DFT results

Within GGA-PBEsol, the (100) surface of CaGaN (P4/nmm) (7.1 Å film) is found to have a work function of 3.0 eV.